Relaxed structures from a DFT study of an As vacancy near the interface of pseudomorphic Al0.25Ga0.75As on GaAs(001)

They can include metastable forms and reference structures, such as a clean host or a free molecule. Learned potentials proposed many of the starting structures, and made any amorphous part.

A periodic cell (Al12As95Ga84, charge +3), relaxed in r2SCAN:
191
Lattice="11.3359 0 0 0 11.3359 0 0 0 34.0223" pbc="T T T"
As 1.416 1.417 0.711
As 7.083 1.416 0.696
As 4.249 4.25 0.696
As 9.918 4.254 0.7
As 1.415 7.085 0.696
As 7.083 7.084 0.702
As 4.253 9.919 0.7
As 9.922 9.924 0.696
Ga 8.505 0.003 2.125
Ga 5.664 2.832 2.125
Ga 11.33 2.84 2.137
Ga 2.831 5.665 2.125
Ga 8.501 5.668 2.133
Ga 0.002 8.506 2.125
Ga 5.667 8.502 2.133
Ga 2.839 11.331 2.137
As 4.26 1.413 3.543
As 9.911 1.42 3.543
As 7.076 4.25 3.534
As 1.413 4.261 3.543
As 4.249 7.077 3.535
As 9.922 7.093 3.535
As 1.419 9.912 3.543
As 7.092 9.922 3.535
Ga 0.007 0.008 4.961
Ga 5.687 0.001 4.971
Ga 2.826 2.827 4.959
Ga 8.482 2.835 4.969
Ga 0 5.688 4.971
Ga 5.663 5.664 4.966
Ga 2.834 8.483 4.969
Ga 8.506 8.507 4.964
As 1.417 1.418 6.373
As 7.085 1.418 6.409
As 4.242 4.242 6.369
As 9.899 4.271 6.352
As 1.417 7.086 6.409
As 7.085 7.086 6.366
As 4.27 9.899 6.352
As 9.927 9.928 6.369
Ga 8.538 0.001 7.82
Ga 5.632 2.834 7.821
Ga 11.308 2.862 7.76
Ga 2.833 5.633 7.821
Ga 8.492 5.678 7.798
Ga 0 8.539 7.82
Ga 5.677 8.493 7.798
Ga 2.861 11.309 7.76
As 4.195 1.399 9.222
As 9.974 1.437 9.221
As 1.398 4.196 9.222
As 7.073 4.248 9.202
As 4.247 7.074 9.202
As 9.923 7.097 9.202
As 7.096 9.924 9.202
As 1.436 9.975 9.221
Ga 5.679 0.022 10.593
Ga 8.49 2.813 10.594
Ga 5.6 5.601 10.628
Ga 0.021 5.68 10.593
Ga 2.812 8.491 10.594
Ga 8.568 8.569 10.627
Ga 0.354 0.355 10.684
Ga 2.478 2.479 10.681
As 7.084 1.417 12.025
As 4.098 4.099 11.956
As 9.889 4.282 11.987
As 1.416 7.085 12.025
As 7.084 7.085 11.988
As 4.281 9.889 11.987
As 10.071 10.072 11.956
Ga 5.643 2.857 13.394
Ga 2.856 5.644 13.394
Ga 11.312 8.527 13.394
Ga 8.526 11.313 13.394
Ga 8.471 5.698 13.451
Ga 5.697 8.472 13.451
Ga 11.12 3.051 13.639
Ga 3.05 11.12 13.639
As 7.063 4.251 14.837
As 4.25 7.065 14.837
As 9.917 7.108 14.837
As 7.106 9.919 14.837
As 9.901 1.383 14.868
As 4.266 1.453 14.869
As 1.452 4.268 14.869
As 1.382 9.902 14.868
Ga 0.012 0.013 16.311
Ga 2.821 2.822 16.317
Ga 8.478 2.853 16.28
Ga 5.667 5.668 16.275
Ga 11.316 5.692 16.277
Ga 2.851 8.479 16.28
Ga 8.502 8.503 16.279
Ga 5.691 11.317 16.277
As 1.415 1.416 17.719
As 7.082 1.416 17.69
As 4.253 4.255 17.691
As 9.913 4.26 17.683
As 1.414 7.084 17.69
As 7.083 7.084 17.685
As 4.258 9.915 17.683
As 9.919 9.92 17.69
Ga 8.504 -0.001 19.117
Ga 5.665 2.835 19.117
Ga 11.325 2.845 19.121
Ga 2.834 5.667 19.117
Ga 8.497 5.673 19.113
Ga 5.672 8.498 19.113
Ga 11.334 8.505 19.117
Ga 2.844 11.326 19.121
As 4.251 1.417 20.529
As 9.912 1.424 20.528
As 7.087 4.249 20.526
As 1.416 4.252 20.529
As 4.248 7.088 20.526
As 9.915 7.088 20.525
As 1.422 9.913 20.528
As 7.087 9.916 20.525
Al 0 0.001 21.942
Al 5.67 -0.001 21.947
Al 5.667 5.668 21.943
Al 11.334 5.672 21.947
Ga 2.832 2.833 21.957
Ga 8.498 2.836 21.961
Ga 2.835 8.5 21.961
Ga 8.502 8.503 21.958
As 1.412 1.413 23.362
As 7.081 1.414 23.364
As 4.253 4.254 23.361
As 9.921 4.256 23.363
As 1.413 7.082 23.364
As 7.081 7.082 23.361
As 4.255 9.922 23.363
As 9.923 9.924 23.361
Ga 2.833 0 24.79
Ga 8.502 0.001 24.79
Ga 5.666 2.835 24.79
Ga 11.335 2.835 24.79
Ga 2.833 5.667 24.79
Ga 8.501 5.669 24.79
Ga 0 8.503 24.79
Ga 5.668 8.502 24.79
As 4.248 1.419 26.203
As 9.917 1.42 26.203
As 1.418 4.249 26.203
As 7.085 4.25 26.202
As 4.249 7.087 26.202
As 9.916 7.088 26.203
As 1.419 9.918 26.203
As 7.087 9.918 26.203
Al 0 0.001 27.624
Al 5.668 0.001 27.623
Ga 2.833 2.834 27.635
Ga 8.5 2.835 27.635
Al -0.001 5.669 27.623
Al 5.667 5.668 27.624
Ga 2.834 8.501 27.635
Ga 8.502 8.503 27.635
As 1.414 1.415 29.04
As 7.082 1.415 29.041
As 4.253 4.254 29.041
As 9.921 4.255 29.04
As 1.414 7.083 29.041
As 7.082 7.083 29.04
As 4.254 9.922 29.04
As 9.921 9.923 29.041
Ga 2.834 0 30.469
Ga 8.502 0.001 30.471
Ga -0.001 2.835 30.469
Ga 5.666 2.834 30.471
Ga 2.833 5.667 30.471
Ga 8.501 5.669 30.47
Ga 0 8.503 30.471
Ga 5.668 8.502 30.47
As 4.248 1.417 31.883
As 9.919 1.42 31.883
As 1.417 4.248 31.883
As 7.085 4.251 31.882
As 4.25 7.086 31.882
As 9.916 7.087 31.882
As 1.419 9.92 31.883
As 7.086 9.917 31.883
Al 0.003 0.004 33.309
Al 5.667 0 33.306
Ga 2.83 2.832 33.316
Ga 8.502 2.835 33.314
Al 5.668 5.669 33.308
Al 11.335 5.668 33.306
Ga 2.834 8.502 33.314
Ga 8.502 8.502 33.316

A periodic cell (Al12As95Ga84, charge +3), relaxed in r2SCAN:
191
Lattice="11.3359 0 0 0 11.3359 0 0 0 34.0223" pbc="T T T"
As 1.39 1.421 0.713
As 7.064 1.422 0.703
As 4.231 4.26 0.708
As 9.897 4.259 0.705
As 1.396 7.09 0.703
As 7.061 7.089 0.71
As 4.232 9.925 0.706
As 9.899 9.928 0.708
Ga 2.81 0 2.136
Ga 8.475 0.005 2.135
Ga 5.644 2.836 2.132
Ga 11.302 2.838 2.14
Ga 2.809 5.675 2.135
Ga 8.475 5.667 2.137
Ga 5.64 8.504 2.139
Ga 11.313 8.504 2.131
As 4.226 1.421 3.543
As 1.387 4.259 3.543
As 9.893 7.089 3.541
As 1.388 9.921 3.548
As 7.052 9.929 3.547
As 9.873 1.429 3.557
As 7.05 4.255 3.551
As 4.218 7.091 3.556
Ga 5.633 0.004 4.974
Ga 11.306 0.01 4.958
Ga 2.805 2.84 4.963
Ga 8.444 2.835 4.994
Ga 5.63 5.665 4.977
Ga 11.3 5.668 4.966
Ga 2.8 8.506 4.984
Ga 8.467 8.501 4.957
As 1.39 1.422 6.371
As 6.994 1.438 6.424
As 4.21 4.247 6.394
As 9.884 4.253 6.381
As 1.39 7.067 6.392
As 7.048 7.091 6.374
As 4.212 9.937 6.396
As 9.882 9.931 6.362
Ga 2.827 0.056 7.816
Ga 0.003 2.862 7.783
Ga 2.804 5.643 7.835
Ga 8.454 5.666 7.79
Ga 5.633 8.507 7.793
Ga 11.285 8.493 7.766
Ga 8.441 11.329 7.773
Ga 5.543 2.829 7.895
As 9.869 1.461 9.171
As 7.048 4.245 9.214
As 4.226 7.085 9.212
As 9.866 7.107 9.186
As 1.431 9.899 9.182
As 7.031 9.941 9.209
As 1.381 4.229 9.264
As 4.055 1.478 9.385
Ga 11.06 11.092 10.364
Ga 5.63 0.057 10.613
Ga 8.48 2.864 10.648
Ga 5.616 5.64 10.625
Ga 11.281 5.692 10.584
Ga 2.802 8.466 10.648
Ga 8.433 8.489 10.607
Ga 2.458 2.772 10.995
As 7.086 1.417 12.035
As 4.196 4.222 12.046
As 9.971 4.229 12.02
As 1.415 7.041 12.035
As 7.079 7.039 12.031
As 4.275 9.896 12.006
As 9.88 9.882 12.061
Ga 0.381 2.78 13.085
Ga 5.688 2.865 13.428
Ga 8.546 5.645 13.449
Ga 0.026 8.466 13.431
Ga 8.545 0.058 13.471
Ga 2.884 5.684 13.493
Ga 5.724 8.494 13.468
Ga 3.08 11.132 13.682
As 10.121 1.486 14.682
As 1.449 4.226 14.814
As 4.305 1.462 14.896
As 7.119 4.248 14.853
As 4.299 7.105 14.878
As 9.938 7.085 14.857
As 1.404 9.899 14.876
As 7.136 9.937 14.855
Ga 8.626 2.833 16.182
Ga 0.025 5.645 16.246
Ga 0.01 0.052 16.252
Ga 2.837 2.86 16.297
Ga 5.711 5.668 16.286
Ga 2.879 8.495 16.307
Ga 8.534 8.509 16.287
Ga 5.73 11.33 16.302
As 7.178 1.437 17.64
As 1.444 1.417 17.692
As 9.959 4.248 17.674
As 4.289 4.256 17.687
As 1.439 7.066 17.672
As 7.119 7.088 17.692
As 4.288 9.931 17.698
As 9.96 9.94 17.668
Ga 2.865 0.008 19.118
Ga 8.54 0.005 19.104
Ga 0.03 2.835 19.112
Ga 5.729 2.835 19.083
Ga 2.866 5.668 19.113
Ga 8.537 5.665 19.104
Ga 0.033 8.507 19.093
Ga 5.7 8.502 19.117
As 4.296 1.429 20.507
As 9.944 1.424 20.524
As 1.447 4.252 20.522
As 7.121 4.251 20.518
As 4.274 7.091 20.524
As 9.949 7.094 20.511
As 1.448 9.916 20.518
As 7.12 9.925 20.517
Al 5.696 0.003 21.939
Ga 2.869 2.836 21.946
Al 0.025 5.673 21.939
Al 5.693 5.667 21.938
Ga 8.529 8.504 21.949
Al 0.025 11.334 21.939
Ga 8.527 2.835 21.957
Ga 2.857 8.503 21.957
As 1.44 1.417 23.351
As 7.101 1.419 23.361
As 4.276 4.259 23.359
As 9.943 4.261 23.358
As 1.433 7.086 23.361
As 7.103 7.086 23.354
As 4.275 9.929 23.357
As 9.943 9.925 23.358
Ga 2.851 0.002 24.788
Ga 8.518 0.001 24.789
Ga 0.019 2.835 24.783
Ga 5.683 2.835 24.79
Ga 2.85 5.669 24.789
Ga 8.517 5.67 24.788
Ga 0.015 8.503 24.791
Ga 5.685 8.503 24.786
As 4.259 1.424 26.203
As 9.93 1.424 26.199
As 1.43 4.253 26.201
As 7.097 4.255 26.201
As 4.26 7.092 26.2
As 9.927 7.092 26.203
As 1.43 9.922 26.201
As 7.097 9.922 26.201
Al 0.006 0.002 27.624
Al 5.674 0.001 27.625
Ga 2.84 2.835 27.637
Ga 8.509 2.835 27.635
Al 0.006 5.669 27.624
Al 5.674 5.669 27.625
Ga 2.84 8.503 27.637
Ga 8.507 8.504 27.637
As 1.414 1.42 29.042
As 7.082 1.42 29.042
As 4.253 4.259 29.042
As 9.921 4.259 29.043
As 1.414 7.087 29.042
As 7.082 7.088 29.042
As 4.253 9.927 29.043
As 9.921 9.928 29.042
Ga 2.829 0.003 30.474
Ga 8.497 0.002 30.474
Ga 5.662 2.836 30.475
Ga 11.331 2.836 30.474
Ga 2.829 5.669 30.475
Ga 8.497 5.67 30.474
Ga 5.663 8.504 30.474
Ga 11.331 8.504 30.474
As 4.237 1.425 31.89
As 9.908 1.424 31.887
As 1.407 4.255 31.888
As 7.075 4.256 31.887
As 4.24 7.092 31.887
As 9.906 7.093 31.888
As 1.407 9.925 31.887
As 7.076 9.923 31.888
Al 5.653 0.002 33.312
Al 11.32 0.003 33.313
Ga 2.816 2.836 33.324
Ga 8.487 2.836 33.317
Al 5.653 5.671 33.312
Al 11.32 5.67 33.311
Ga 2.819 8.505 33.317
Ga 8.486 8.504 33.322

A periodic cell (Al12As95Ga84, charge +2, net moment 1 μB), relaxed in r2SCAN:
191
Lattice="11.3359 0 0 0 11.3359 0 0 0 34.0223" pbc="T T T"
As 1.439 1.412 0.715
As 7.101 1.411 0.705
As 4.272 4.248 0.709
As 9.939 4.251 0.707
As 1.433 7.079 0.705
As 7.103 7.08 0.711
As 4.274 9.917 0.706
As 9.94 9.915 0.709
Ga 8.523 -0.001 2.129
Ga 0.022 2.836 2.132
Ga 5.692 2.831 2.131
Ga 2.855 5.667 2.128
Ga 8.528 5.668 2.135
Ga 0.023 8.497 2.131
Ga 5.692 8.504 2.133
Ga 2.867 11.333 2.137
As 9.943 1.414 3.544
As 7.113 4.245 3.547
As 1.442 4.253 3.549
As 4.276 7.083 3.543
As 1.443 9.916 3.544
As 4.296 1.408 3.558
As 9.95 7.08 3.556
As 7.115 9.918 3.551
Ga 5.724 0.001 4.991
Ga 2.862 2.826 4.953
Ga 8.535 2.833 4.968
Ga 0.033 5.666 4.981
Ga 5.701 5.671 4.955
Ga 2.867 8.505 4.961
Ga 8.537 8.507 4.97
Ga 0.025 11.332 4.96
As 1.441 1.415 6.371
As 7.173 1.401 6.424
As 4.285 4.241 6.362
As 9.954 4.237 6.395
As 1.443 7.106 6.393
As 7.119 7.083 6.375
As 4.284 9.92 6.383
As 9.956 9.925 6.394
Ga 0.005 2.782 7.811
Ga 5.726 2.844 7.769
Ga 2.884 5.68 7.762
Ga 8.535 5.666 7.79
Ga 0.028 8.53 7.83
Ga 5.713 8.507 7.787
Ga 2.827 11.311 7.781
Ga 8.623 0.008 7.89
As 4.298 1.377 9.172
As 7.136 4.233 9.21
As 1.401 4.274 9.182
As 4.301 7.067 9.187
As 9.942 7.088 9.212
As 7.119 9.928 9.215
As 1.448 9.945 9.264
As 10.11 1.363 9.382
Ga 3.107 3.081 10.363
Ga 8.537 2.781 10.611
Ga 0.03 5.707 10.645
Ga 5.734 5.684 10.605
Ga 2.885 8.483 10.582
Ga 8.551 8.533 10.623
Ga 5.688 11.31 10.646
Ga 0.367 0.07 10.991
As 7.082 1.419 12.037
As 9.898 4.273 12.006
As 1.418 7.131 12.036
As 7.091 7.131 12.032
As 4.197 9.944 12.021
As 9.971 9.95 12.047
As 4.288 4.29 12.062
Ga 2.455 0.058 13.093
Ga 2.806 5.705 13.429
Ga 5.623 8.527 13.45
Ga 8.481 11.308 13.428
Ga 5.625 2.779 13.469
Ga 8.447 5.676 13.469
Ga 11.285 8.49 13.489
Ga 11.096 3.031 13.676
As 4.051 1.352 14.688
As 1.386 9.943 14.817
As 9.865 1.376 14.896
As 7.036 4.233 14.857
As 1.43 4.269 14.875
As 4.231 7.087 14.858
As 9.872 7.068 14.879
As 7.052 9.923 14.854
Ga 5.546 0.001 16.182
Ga 2.824 2.785 16.259
Ga 8.44 2.841 16.307
Ga 5.636 5.662 16.284
Ga 11.289 5.676 16.304
Ga 2.809 8.525 16.251
Ga 8.459 8.502 16.29
Ga 11.332 11.312 16.293
As 6.99 1.395 17.644
As 1.387 1.415 17.694
As 4.214 4.235 17.673
As 9.886 4.242 17.701
As 1.391 7.1 17.675
As 7.049 7.078 17.695
As 4.215 9.926 17.677
As 9.885 9.918 17.689
Ga 5.631 2.829 19.105
Ga 11.306 2.826 19.12
Ga 2.801 5.663 19.095
Ga 8.47 5.668 19.119
Ga 5.634 8.504 19.105
Ga 11.303 8.502 19.113
Ga 2.804 11.334 19.113
Ga 8.442 11.334 19.084
As 4.221 1.415 20.527
As 9.869 1.41 20.51
As 1.392 4.248 20.522
As 7.056 4.239 20.521
As 4.217 7.082 20.514
As 9.891 7.084 20.528
As 1.393 9.912 20.525
As 7.055 9.914 20.521
Al 5.642 5.666 21.936
Al 11.313 5.666 21.944
Al 5.644 11.335 21.944
Al 11.301 11.334 21.933
Ga 2.81 2.834 21.955
Ga 8.475 2.83 21.954
Ga 2.81 8.496 21.954
Ga 8.477 8.503 21.954
As 1.387 1.409 23.355
As 7.061 1.408 23.364
As 9.902 4.249 23.36
As 4.235 4.252 23.361
As 1.394 7.076 23.364
As 7.06 7.077 23.358
As 4.235 9.916 23.36
As 9.902 9.919 23.362
Ga 5.652 2.833 24.789
Ga 11.319 2.832 24.788
Ga 2.819 5.666 24.79
Ga 8.486 5.666 24.786
Ga 5.653 8.499 24.788
Ga 11.32 8.5 24.789
Ga 2.815 11.334 24.783
Ga 8.486 11.334 24.79
As 4.236 1.413 26.201
As 9.907 1.414 26.206
As 1.407 4.244 26.204
As 7.076 4.245 26.204
As 4.239 7.082 26.205
As 9.906 7.082 26.203
As 1.408 9.913 26.204
As 7.076 9.912 26.205
Ga 2.828 2.832 27.635
Ga 8.496 2.833 27.636
Al 5.662 5.667 27.624
Al 11.33 5.666 27.623
Ga 2.828 8.501 27.635
Ga 8.496 8.5 27.636
Al 5.661 11.335 27.623
Al 11.33 11.335 27.624
As 1.413 1.409 29.045
As 7.081 1.409 29.045
As 4.254 4.249 29.044
As 9.922 4.25 29.045
As 1.413 7.077 29.045
As 7.081 7.077 29.045
As 4.254 9.918 29.045
As 9.922 9.918 29.045
Ga 0.004 2.832 30.472
Ga 5.672 2.833 30.472
Ga 2.838 5.666 30.472
Ga 8.506 5.666 30.472
Ga 0.004 8.501 30.472
Ga 5.672 8.5 30.472
Ga 2.838 11.334 30.472
Ga 8.507 11.334 30.473
As 4.258 1.414 31.888
As 9.929 1.413 31.892
As 1.427 4.245 31.889
As 7.095 4.246 31.89
As 4.26 7.081 31.89
As 9.926 7.082 31.889
As 1.427 9.914 31.89
As 7.095 9.913 31.889
Al 0.017 -0.001 33.314
Al 5.682 -0.001 33.307
Ga 2.848 2.833 33.317
Ga 8.516 2.833 33.316
Al 0.014 5.666 33.307
Al 5.683 5.667 33.311
Ga 2.848 8.501 33.316
Ga 8.516 8.5 33.317

A periodic cell (Al12As95Ga84, charge +2, net moment 1 μB), relaxed in r2SCAN:
191
Lattice="11.3359 0 0 0 11.3359 0 0 0 34.0223" pbc="T T T"
As 1.391 1.42 0.715
As 7.064 1.421 0.705
As 4.233 4.26 0.709
As 9.899 4.258 0.706
As 1.396 7.089 0.704
As 7.062 7.088 0.711
As 4.233 9.924 0.707
As 9.901 9.927 0.709
Ga 2.811 0 2.132
Ga 8.477 0.004 2.131
Ga 5.646 2.836 2.129
Ga 11.302 2.838 2.137
Ga 2.81 5.675 2.131
Ga 8.476 5.667 2.133
Ga 5.641 8.503 2.135
Ga 11.314 8.504 2.128
As 4.227 1.42 3.544
As 1.389 4.257 3.544
As 9.894 7.088 3.543
As 1.39 9.92 3.549
As 7.054 9.928 3.547
As 9.874 1.427 3.558
As 7.052 4.254 3.552
As 4.22 7.09 3.557
Ga 5.634 0.003 4.969
Ga 11.307 0.01 4.954
Ga 2.808 2.84 4.959
Ga 8.445 2.834 4.99
Ga 5.631 5.665 4.972
Ga 11.302 5.667 4.962
Ga 2.8 8.505 4.98
Ga 8.468 8.5 4.954
As 1.392 1.421 6.371
As 6.996 1.435 6.424
As 4.212 4.247 6.394
As 9.885 4.252 6.383
As 1.39 7.066 6.393
As 7.049 7.089 6.375
As 4.214 9.935 6.395
As 9.883 9.93 6.362
Ga 2.828 0.053 7.811
Ga 0.005 2.86 7.78
Ga 2.804 5.642 7.83
Ga 8.456 5.665 7.787
Ga 5.634 8.505 7.79
Ga 11.285 8.492 7.763
Ga 8.442 11.327 7.769
Ga 5.545 2.828 7.89
As 9.871 1.459 9.172
As 7.049 4.244 9.215
As 4.227 7.084 9.212
As 9.867 7.105 9.187
As 1.432 9.897 9.182
As 7.032 9.939 9.21
As 1.384 4.227 9.264
As 4.058 1.474 9.383
Ga 11.062 11.092 10.364
Ga 5.631 0.055 10.611
Ga 8.48 2.861 10.646
Ga 5.618 5.639 10.623
Ga 11.283 5.689 10.582
Ga 2.802 8.465 10.646
Ga 8.434 8.488 10.605
Ga 2.466 2.767 10.99
As 7.087 1.416 12.037
As 4.198 4.221 12.047
As 9.971 4.227 12.02
As 1.414 7.04 12.036
As 7.078 7.04 12.032
As 4.272 9.898 12.006
As 9.882 9.882 12.062
Ga 0.378 2.778 13.091
Ga 5.688 2.863 13.427
Ga 8.545 5.644 13.45
Ga 0.027 8.466 13.429
Ga 8.544 0.057 13.469
Ga 2.883 5.682 13.49
Ga 5.721 8.495 13.469
Ga 3.074 11.139 13.677
As 10.117 1.485 14.686
As 1.449 4.227 14.817
As 4.303 1.461 14.896
As 7.118 4.247 14.854
As 4.296 7.104 14.879
As 9.937 7.085 14.858
As 1.404 9.9 14.876
As 7.135 9.937 14.857
Ga 8.623 2.833 16.185
Ga 0.024 5.645 16.247
Ga 0.009 0.051 16.254
Ga 2.837 2.86 16.297
Ga 5.71 5.668 16.287
Ga 2.879 8.495 16.308
Ga 8.533 8.508 16.288
Ga 5.729 11.33 16.303
As 7.175 1.437 17.644
As 1.442 1.417 17.694
As 9.957 4.248 17.677
As 4.288 4.256 17.69
As 1.438 7.067 17.675
As 7.117 7.089 17.695
As 4.286 9.932 17.701
As 9.958 9.939 17.672
Ga 2.863 0.009 19.119
Ga 8.538 0.005 19.105
Ga 0.029 2.836 19.113
Ga 5.727 2.836 19.085
Ga 2.865 5.669 19.113
Ga 8.535 5.666 19.105
Ga 0.032 8.507 19.094
Ga 5.699 8.502 19.119
As 4.294 1.429 20.51
As 9.943 1.424 20.527
As 1.445 4.253 20.525
As 7.119 4.252 20.522
As 4.273 7.092 20.528
As 9.947 7.094 20.514
As 1.446 9.917 20.521
As 7.118 9.926 20.521
Al 0.024 0 21.94
Al 5.694 0.004 21.94
Ga 2.868 2.837 21.947
Al 0.024 5.674 21.939
Al 5.692 5.668 21.939
Ga 8.526 2.836 21.958
Ga 2.856 8.504 21.958
Ga 8.528 8.504 21.95
As 1.438 1.417 23.354
As 7.1 1.418 23.363
As 4.276 4.26 23.362
As 9.942 4.262 23.361
As 1.431 7.086 23.364
As 7.101 7.086 23.358
As 4.275 9.929 23.36
As 9.942 9.927 23.361
Ga 2.85 0.003 24.788
Ga 8.517 0.002 24.788
Ga 0.018 2.836 24.783
Ga 5.683 2.836 24.79
Ga 2.849 5.67 24.789
Ga 8.517 5.671 24.788
Ga 0.014 8.504 24.79
Ga 5.684 8.504 24.786
As 4.259 1.424 26.206
As 9.929 1.425 26.202
As 1.429 4.254 26.204
As 7.097 4.255 26.204
As 4.26 7.092 26.204
As 9.926 7.092 26.205
As 1.429 9.923 26.204
As 7.096 9.922 26.204
Al 0.005 0.003 27.623
Al 5.673 0.002 27.624
Ga 2.839 2.836 27.636
Ga 8.508 2.836 27.634
Al 0.005 5.669 27.623
Al 5.673 5.67 27.624
Ga 2.84 8.504 27.636
Ga 8.507 8.504 27.636
As 1.413 1.419 29.044
As 7.082 1.419 29.044
As 4.254 4.26 29.045
As 9.922 4.26 29.045
As 1.413 7.087 29.045
As 7.081 7.087 29.044
As 4.254 9.928 29.045
As 9.922 9.928 29.044
Ga 2.829 0.003 30.472
Ga 8.497 0.002 30.472
Ga 5.662 2.836 30.473
Ga 11.332 2.836 30.472
Ga 2.829 5.67 30.473
Ga 8.497 5.67 30.472
Ga 5.663 8.504 30.472
Ga 11.331 8.505 30.472
As 4.238 1.424 31.892
As 9.909 1.423 31.889
As 1.408 4.255 31.89
As 7.076 4.256 31.889
As 4.24 7.091 31.889
As 9.907 7.092 31.89
As 1.408 9.924 31.889
As 7.076 9.923 31.889
Al 5.653 0.002 33.309
Al 11.321 0.003 33.31
Ga 2.817 2.837 33.322
Ga 8.488 2.836 33.314
Al 5.653 5.67 33.31
Al 11.321 5.67 33.309
Ga 2.82 8.505 33.315
Ga 8.486 8.504 33.319

A periodic cell (Al12As95Ga84, charge +2, net moment 1 μB), relaxed in r2SCAN:
191
Lattice="11.3359 0 0 0 11.3359 0 0 0 34.0223" pbc="T T T"
As 1.415 1.416 0.705
As 7.083 1.416 0.7
As 4.253 4.255 0.704
As 9.921 4.253 0.704
As 1.415 7.084 0.7
As 7.083 7.084 0.705
As 4.252 9.922 0.704
As 9.92 9.921 0.704
Ga 2.833 0.001 2.124
Ga 8.498 0 2.12
Ga 0 2.834 2.124
Ga 5.671 2.836 2.12
Ga 2.835 5.672 2.12
Ga 8.502 5.668 2.123
Ga 5.667 8.503 2.123
Ga 11.335 8.499 2.12
As 4.256 1.419 3.538
As 9.915 1.415 3.538
As 1.418 4.257 3.538
As 7.085 4.252 3.542
As 4.251 7.086 3.542
As 9.919 7.084 3.542
As 1.415 9.916 3.538
As 7.083 9.92 3.542
Ga 2.845 2.846 4.945
Ga 11.324 11.325 4.946
Ga 5.665 -0.001 4.955
Ga 8.505 2.836 4.953
Ga 5.673 5.674 4.954
Ga 11.334 5.666 4.955
Ga 2.835 8.506 4.953
Ga 8.496 8.497 4.953
As 1.417 1.418 6.341
As 7.085 1.418 6.375
As 4.258 4.259 6.378
As 9.919 4.252 6.378
As 1.417 7.086 6.375
As 7.085 7.086 6.379
As 4.25 9.92 6.378
As 9.912 9.913 6.378
Ga 2.818 0.016 7.756
Ga 0.015 2.819 7.756
Ga 5.691 2.856 7.788
Ga 2.854 5.691 7.788
Ga 8.501 5.669 7.793
Ga 5.668 8.502 7.793
Ga 11.314 8.48 7.789
Ga 8.48 11.316 7.789
As 4.266 1.387 9.195
As 9.904 1.449 9.196
As 1.385 4.267 9.195
As 7.103 4.253 9.227
As 4.251 7.104 9.227
As 9.918 7.068 9.227
As 1.448 9.905 9.196
As 7.066 9.919 9.227
Ga 3.06 3.06 10.428
Ga 11.112 11.113 10.432
Ga 5.693 5.695 10.622
Ga 8.475 8.476 10.622
Ga 8.517 2.852 10.672
Ga 11.318 5.654 10.672
Ga 2.851 8.518 10.672
Ga 5.651 11.319 10.672
As 7.085 1.417 12.045
As 1.417 7.085 12.045
As 10.053 4.117 12.092
As 4.282 4.282 12.086
As 7.084 7.085 12.072
As 9.887 9.888 12.087
As 4.116 10.054 12.093
Ga 2.525 0.308 13.374
Ga 0.306 2.527 13.374
Ga 8.496 0.026 13.489
Ga 5.674 2.807 13.488
Ga 8.56 5.609 13.458
Ga 2.807 5.673 13.489
Ga 0.026 8.496 13.489
Ga 5.61 8.56 13.458
As 4.196 1.422 14.848
As 9.972 1.414 14.849
As 1.421 4.196 14.849
As 1.413 9.972 14.849
As 7.094 4.248 14.866
As 4.247 7.094 14.866
As 9.92 7.077 14.867
As 7.076 9.921 14.867
Ga 5.639 -0.001 16.267
Ga 8.529 2.835 16.271
Ga 2.856 2.855 16.312
Ga 11.334 5.641 16.267
Ga 5.673 5.674 16.286
Ga 2.834 8.529 16.271
Ga 8.495 8.496 16.29
Ga 11.314 11.314 16.308
As 1.415 1.416 17.694
As 7.082 1.416 17.668
As 9.925 4.247 17.7
As 4.266 4.267 17.712
As 1.415 7.083 17.668
As 7.083 7.084 17.702
As 4.246 9.926 17.7
As 9.906 9.907 17.712
Ga 2.826 0.007 19.122
Ga 8.487 0 19.115
Ga 0.006 2.827 19.122
Ga 5.681 2.834 19.115
Ga 2.833 5.682 19.115
Ga 8.504 5.665 19.12
Ga -0.001 8.488 19.115
Ga 5.664 8.505 19.12
As 4.253 1.422 20.529
As 9.91 1.418 20.528
As 7.092 4.247 20.536
As 1.421 4.254 20.529
As 4.246 7.093 20.536
As 9.918 7.083 20.535
As 1.417 9.911 20.528
As 7.082 9.918 20.535
Al 5.667 5.668 21.948
Al 11.332 11.333 21.944
Al 5.665 0.002 21.953
Ga 2.836 2.837 21.958
Ga 8.504 2.833 21.966
Al 0.001 5.666 21.953
Ga 2.832 8.506 21.966
Ga 8.502 8.503 21.962
As 1.412 1.413 23.362
As 7.081 1.414 23.37
As 4.255 4.256 23.368
As 9.924 4.253 23.371
As 1.413 7.082 23.37
As 7.081 7.082 23.367
As 4.253 9.925 23.371
As 9.921 9.923 23.368
Ga 2.831 0.003 24.795
Ga 8.501 0 24.796
Ga 0.002 2.832 24.795
Ga 5.667 2.835 24.796
Ga 2.834 5.668 24.796
Ga 8.501 5.669 24.795
Ga -0.001 8.502 24.796
Ga 5.667 8.502 24.795
As 4.248 1.42 26.209
As 9.917 1.418 26.209
As 1.419 4.249 26.209
As 7.086 4.25 26.21
As 4.249 7.087 26.21
As 9.916 7.087 26.21
As 1.417 9.918 26.209
As 7.086 9.917 26.21
Al -0.001 0 27.629
Al 5.667 0.001 27.628
Ga 2.834 2.835 27.64
Ga 8.502 2.834 27.64
Al 0 5.668 27.628
Al 5.668 5.669 27.628
Ga 2.833 8.503 27.64
Ga 8.501 8.502 27.64
As 1.413 1.414 29.047
As 7.081 1.414 29.047
As 4.254 4.255 29.048
As 9.922 4.255 29.047
As 1.413 7.082 29.047
As 7.081 7.082 29.047
As 4.254 9.923 29.047
As 9.921 9.922 29.048
Ga 2.833 0.001 30.472
Ga 8.501 0 30.473
Ga 0 2.834 30.472
Ga 5.668 2.835 30.473
Ga 2.834 5.669 30.473
Ga 8.502 5.668 30.472
Ga -0.001 8.502 30.473
Ga 5.667 8.503 30.472
As 4.249 1.419 31.888
As 9.918 1.418 31.889
As 1.418 4.25 31.888
As 7.086 4.251 31.889
As 4.25 7.087 31.889
As 9.917 7.086 31.889
As 1.417 9.919 31.889
As 7.085 9.918 31.889
Al -0.001 0 33.306
Al 5.667 0.001 33.305
Ga 2.835 2.836 33.313
Ga 8.503 2.835 33.312
Al 0 5.667 33.305
Al 5.668 5.669 33.306
Ga 2.834 8.504 33.312
Ga 8.501 8.502 33.313
